Computed values

Calculations on the point defect Ta_Ga in wurtzite GaN (P63mc, #186) (overall spin moment 0 μB when the defect charge is +2, 1 μB when it is +1) with DFT-r2SCAN (remark: one charge would lose its carrier to a band; such barriers missed their lab check, and real ones can be far lower) yield a classical hole trapping barrier from configuration-coordinate potential energy curves, defect charge +1 before capture of 1.40 eV.
Calculations on a vanadium-on-silicon substitution in beta-N4Si3 (P63/m, #176) (overall spin moment 2 μB when the defect charge is -1, 3 μB when it is -2) with DFT-r2SCAN (remark: such barriers missed their lab check, and real ones can be far lower) yield a classical barrier to electron trapping by the defect in charge state -1, from configuration-coordinate curves of 0.01 eV and an electron capture barrier from Marcus theory (initial charge state -1) of 0.01 eV.
Calculations on the point defect Ag_Si in diamond cubic Si (Fd-3m, #227) (overall spin moment 1 μB when the defect charge is 0, 2 μB when it is -1) with DFT-HSE06 (remark: the spin is unsure; from an extrapolated curve; such barriers missed their lab check, and real ones can be far lower) yield a classical barrier to electron trapping by the defect in charge state 0, from configuration-coordinate curves of 1.40 eV.
Calculations on the point defect Li_Hf in monoclinic HfO2 (overall spin moment 2 μB when the defect charge is +1, 1 μB when it is 0) with HISS (remark: the same atoms are lower as another defect; from an extrapolated curve; such barriers missed their lab check, and real ones can be far lower) yield a classical barrier to electron trapping by the defect in charge state +1, from configuration-coordinate curves of 2.16 eV and an electron capture barrier from Marcus theory (initial charge state +1) of 2.18 eV.
Calculations on the point defect B_i in 4H-CSi (overall spin moment 1 μB when the defect charge is +2, 0 μB when it is +1) with DFT-HSE06 (remark: such barriers missed their lab check, and real ones can be far lower) yield a classical hole trapping barrier from configuration-coordinate potential energy curves, defect charge +1 before capture of 0.34 eV and an activation barrier for capture of a hole at charge +1, Marcus model of 0.43 eV.
Calculations on As on Si's site next to a vacancy of O in alpha-quartz SiO2 (P3221) (net spin 0 μB at charge +1 and 1 μB at charge 0, in a metastable form at charge 0) with DD-r2SCAN (remark: one vibration describes it poorly; from an extrapolated curve; such barriers missed their lab check, and real ones can be far lower) yield a classical barrier to electron trapping by the defect in charge state +1, from configuration-coordinate curves of 0.03 eV and an electron capture barrier from Marcus theory (initial charge state +1) of 0.00 eV.
Calculations on the point defect Te_O in beta-Ga2O3 (C2/m, #12) (O site, CN = 3 (Ga), d_avg = 1.91 Å, M = 0 μB (q = +4), 1 μB (q = +3)) with DFT-r2SCAN (remark: the same atoms are lower as another defect; a lower electronic state was found; one charge is never the lowest (negative U); one vibration describes it poorly; the host also self-traps holes; such barriers missed their lab check, and real ones can be far lower) yield a classical hole trapping barrier from configuration-coordinate potential energy curves, defect charge +3 before capture of 0.17 eV.
Calculations on Ge on Zr's site in monoclinic ZrO2 (P21/c) (net spin 0 μB at charge 0 and 1 μB at charge -1) with DFT-r2SCAN (remark: one charge is never the lowest (negative U); the host also self-traps holes; such barriers missed their lab check, and real ones can be far lower) yield a classical hole trapping barrier from configuration-coordinate potential energy curves, defect charge -1 before capture of 0.91 eV.